Computed values

Calculations on rock-salt CuI with r2SCAN+D3 yield a magnetic moment per atom of 0.00 μB per atom.